Relaxed structures from a DFT study of B on Ga's site next to interstitial F in GaN (P63mc)

They can include metastable forms, forms that only their symmetry keeps from distorting, and reference structures, such as a clean host or a free molecule. Many lattices were held, and may come from another functional. Learned potentials proposed many of the starting structures, and made any amorphous part.

A supercell with the defect (1 B, 1 F, 35 Ga and 36 N atoms, net moment 1 μB), relaxed in r2SCAN:
73
Lattice="-7.9599 2.7574 5.1846 7.9599 -2.7574 5.1846 4.7759 8.2721 5.1846" pbc="T T T"
N 0.175 1.848 1.951
Ga -1.431 0.948 2.58
Ga 1.674 0.878 2.618
N 6.425 -1.861 4.462
N -1.604 0.917 4.516
N 4.783 0.968 4.461
N -3.18 3.666 4.507
N 0.005 3.665 4.54
N 1.601 0.861 4.587
N 3.148 3.667 4.564
Ga 4.886 -0.861 5.069
Ga -3.27 1.789 5.052
Ga 0.01 1.826 5.178
Ga 3.187 1.821 5.178
Ga 6.372 1.837 5.195
Ga -1.579 4.592 5.17
Ga 1.571 4.612 5.202
Ga 4.741 4.574 5.216
Ga 3.149 7.367 5.189
N 5.579 -0.459 6.816
N -3.182 1.829 7.047
N 0.065 1.794 7.126
N 3.202 1.813 7.135
N 6.467 1.981 7.145
N -4.745 4.584 7.118
N -1.553 4.589 7.116
N 7.975 4.647 7.136
N 6.369 7.327 7.139
N 3.155 7.395 7.149
N 4.758 4.606 7.169
N 1.572 4.659 7.156
N -0.152 7.518 7.293
F 3.927 -1.346 7.516
Ga -1.567 0.909 7.71
Ga -3.152 3.677 7.708
Ga 1.648 0.806 7.791
Ga 7.992 0.936 7.768
Ga 4.877 1.051 7.757
Ga 0.024 3.654 7.779
Ga 3.157 3.686 7.78
Ga 9.53 3.699 7.801
Ga 6.395 3.766 7.815
Ga -4.805 6.409 7.791
Ga -1.652 6.408 7.808
Ga 4.757 6.445 7.798
Ga 1.523 6.532 7.81
Ga 7.985 6.459 7.792
B -0.372 8.988 7.944
N -0.172 9.096 9.562
N 1.61 0.88 9.727
N 0.003 3.667 9.733
N 3.168 3.667 9.729
N -1.637 6.415 9.75
N 1.57 6.443 9.748
N 6.376 3.708 9.774
N 9.496 3.706 9.776
N 4.79 6.434 9.76
N 8.022 6.474 9.77
N -3.254 9.162 9.764
Ga 0.035 1.823 10.363
Ga 3.182 1.822 10.355
Ga 1.586 4.6 10.378
Ga 4.753 4.585 10.39
Ga -0.049 7.335 10.369
Ga 3.176 7.347 10.365
Ga -1.646 10.073 10.365
Ga 7.935 4.664 10.477
Ga 6.405 7.299 10.469
N 1.607 4.625 12.333
N 4.726 4.554 12.337
N 3.175 7.336 12.313
N 6.404 7.129 12.474
Ga 4.71 6.375 13.001

A supercell with the defect (1 B, 1 F, 35 Ga and 36 N atoms, net moment 1 μB), relaxed in HSE06:
73
Lattice="-7.9599 2.7574 5.1846 7.9599 -2.7574 5.1846 4.7759 8.2721 5.1846" pbc="T T T"
N 0.17 1.849 1.952
Ga -1.431 0.948 2.579
Ga 1.671 0.881 2.615
N 6.425 -1.86 4.464
N -1.603 0.917 4.516
N 4.783 0.968 4.462
N -3.18 3.667 4.507
N 0.004 3.666 4.541
N 1.603 0.863 4.587
N 3.148 3.668 4.564
Ga 4.886 -0.86 5.063
Ga -3.266 1.791 5.054
Ga 0.011 1.827 5.179
Ga 3.188 1.822 5.177
Ga 6.372 1.838 5.194
Ga -1.579 4.593 5.171
Ga 1.572 4.613 5.201
Ga 4.742 4.575 5.215
Ga 3.151 7.366 5.189
N 5.567 -0.464 6.818
N -3.183 1.829 7.051
N 0.063 1.795 7.127
N 3.203 1.815 7.135
N 6.464 1.977 7.145
N -4.746 4.584 7.119
N -1.556 4.59 7.118
N 7.974 4.645 7.136
N 6.369 7.329 7.139
N 3.156 7.396 7.15
N 4.759 4.607 7.169
N 1.572 4.657 7.156
N -0.155 7.515 7.294
F 3.93 -1.361 7.523
Ga -1.566 0.908 7.711
Ga -3.155 3.678 7.708
Ga 1.648 0.809 7.792
Ga 7.991 0.936 7.768
Ga 4.876 1.053 7.757
Ga 0.022 3.656 7.778
Ga 3.158 3.688 7.78
Ga 9.532 3.699 7.798
Ga 6.395 3.762 7.812
Ga -4.804 6.41 7.789
Ga -1.653 6.409 7.808
Ga 4.759 6.444 7.797
Ga 1.524 6.531 7.811
Ga 7.983 6.456 7.788
B -0.371 8.986 7.946
N -0.172 9.095 9.564
N 1.61 0.881 9.728
N 0.004 3.668 9.733
N 3.169 3.668 9.73
N 1.571 6.443 9.749
N 6.376 3.708 9.773
N 9.497 3.707 9.777
N -1.637 6.414 9.751
N 4.791 6.434 9.761
N 8.022 6.473 9.768
N -3.253 9.163 9.765
Ga 0.035 1.824 10.362
Ga 3.182 1.823 10.354
Ga 1.586 4.6 10.378
Ga 4.753 4.586 10.389
Ga -0.049 7.335 10.367
Ga 3.177 7.347 10.365
Ga -1.645 10.073 10.363
Ga 7.934 4.664 10.474
Ga 6.406 7.299 10.466
N 1.606 4.624 12.334
N 4.726 4.555 12.337
N 3.178 7.336 12.314
N 6.407 7.13 12.475
Ga 4.714 6.376 13

A supercell with the defect (1 B, 1 F, 35 Ga and 36 N atoms, net moment 1 μB), relaxed in PBEsol:
73
Lattice="-7.9599 2.7574 5.1846 7.9599 -2.7574 5.1846 4.7759 8.2721 5.1846" pbc="T T T"
N 0.175 1.85 1.95
Ga -1.435 0.95 2.579
Ga 1.675 0.877 2.619
N 6.425 -1.863 4.461
N -1.605 0.916 4.516
N 4.781 0.968 4.46
N -3.18 3.667 4.507
N 0.004 3.665 4.539
N 1.601 0.861 4.587
N 3.148 3.667 4.563
Ga 4.889 -0.86 5.073
Ga -3.269 1.79 5.052
Ga 0.008 1.826 5.178
Ga 3.187 1.821 5.178
Ga 6.371 1.833 5.196
Ga -1.58 4.592 5.17
Ga 1.571 4.611 5.201
Ga 4.742 4.573 5.215
Ga 3.149 7.365 5.19
N 5.589 -0.455 6.814
N -3.182 1.83 7.047
N 0.065 1.794 7.126
N 3.202 1.813 7.135
N 6.468 1.982 7.145
N -4.746 4.584 7.117
N -1.553 4.59 7.116
N 7.975 4.647 7.137
N 6.369 7.327 7.138
N 3.156 7.395 7.149
N 4.758 4.607 7.168
N 1.572 4.659 7.155
N -0.152 7.522 7.294
F 3.932 -1.336 7.517
Ga -1.567 0.909 7.71
Ga -3.153 3.677 7.708
Ga 1.648 0.807 7.791
Ga 7.991 0.936 7.768
Ga 4.878 1.048 7.756
Ga 0.024 3.655 7.778
Ga 3.157 3.687 7.781
Ga 9.53 3.699 7.801
Ga 6.394 3.767 7.816
Ga -4.804 6.409 7.79
Ga -1.65 6.408 7.808
Ga 4.758 6.445 7.799
Ga 1.523 6.531 7.81
Ga 7.986 6.459 7.793
B -0.375 8.988 7.945
N -0.174 9.094 9.558
N 1.608 0.88 9.727
N 0.003 3.667 9.732
N 3.168 3.667 9.73
N 1.57 6.443 9.748
N 6.376 3.708 9.774
N 9.495 3.706 9.777
N -1.636 6.413 9.75
N 4.791 6.433 9.761
N 8.023 6.475 9.77
N -3.254 9.162 9.764
Ga 0.031 1.824 10.363
Ga 3.181 1.821 10.353
Ga 1.585 4.6 10.378
Ga 4.752 4.584 10.39
Ga -0.049 7.334 10.37
Ga 3.176 7.346 10.365
Ga -1.646 10.073 10.365
Ga 7.934 4.664 10.477
Ga 6.405 7.298 10.469
N 1.607 4.625 12.333
N 4.727 4.554 12.337
N 3.175 7.335 12.312
N 6.405 7.126 12.475
Ga 4.71 6.375 13.001

A supercell with the defect (1 B, 1 F, 35 Ga and 36 N atoms, net moment 1 μB), relaxed in RPBE:
73
Lattice="-7.9599 2.7574 5.1846 7.9599 -2.7574 5.1846 4.7759 8.2721 5.1846" pbc="T T T"
N 0.184 1.847 1.952
Ga -1.431 0.949 2.58
Ga 1.68 0.872 2.623
N 6.425 -1.865 4.458
N -1.608 0.916 4.517
N 4.779 0.97 4.456
N -3.181 3.666 4.507
N 0.003 3.663 4.538
N 1.599 0.857 4.59
N 3.144 3.666 4.565
Ga -3.277 1.787 5.047
Ga 4.887 -0.86 5.069
Ga 0.007 1.825 5.177
Ga 3.185 1.819 5.178
Ga 6.369 1.831 5.199
Ga -1.581 4.592 5.168
Ga 1.568 4.611 5.202
Ga 4.74 4.571 5.217
Ga 3.146 7.366 5.19
N 5.607 -0.442 6.808
N -3.182 1.83 7.042
N 0.069 1.792 7.125
N 3.2 1.812 7.135
N 6.471 1.992 7.148
N -4.744 4.583 7.117
N -1.548 4.59 7.114
N 7.977 4.652 7.135
N 6.369 7.324 7.138
N 3.152 7.396 7.149
N 4.755 4.607 7.17
N 1.571 4.662 7.156
N -0.153 7.528 7.297
F 3.943 -1.335 7.508
Ga -1.567 0.91 7.706
Ga -3.149 3.677 7.704
Ga 1.649 0.801 7.789
Ga 7.99 0.935 7.767
Ga 4.879 1.055 7.757
Ga 0.026 3.651 7.779
Ga 3.154 3.686 7.779
Ga 9.53 3.7 7.802
Ga 6.395 3.776 7.82
Ga -4.807 6.407 7.792
Ga -1.651 6.407 7.808
Ga 4.754 6.447 7.799
Ga 1.519 6.534 7.81
Ga 7.988 6.462 7.796
B -0.372 8.988 7.944
N -0.173 9.095 9.55
N 1.608 0.878 9.726
N 0.002 3.665 9.733
N 3.166 3.666 9.729
N 1.569 6.442 9.749
N 6.376 3.71 9.777
N 9.491 3.706 9.778
N -1.638 6.412 9.751
N 4.791 6.434 9.761
N 8.023 6.475 9.771
N -3.256 9.161 9.767
Ga 0.031 1.821 10.364
Ga 3.179 1.821 10.353
Ga 1.584 4.599 10.379
Ga 4.749 4.584 10.39
Ga -0.05 7.335 10.369
Ga 3.175 7.345 10.364
Ga -1.646 10.071 10.365
Ga 7.934 4.666 10.483
Ga 6.405 7.296 10.474
N 1.607 4.627 12.334
N 4.725 4.552 12.337
N 3.176 7.335 12.312
N 6.411 7.121 12.478
Ga 4.709 6.374 13.003
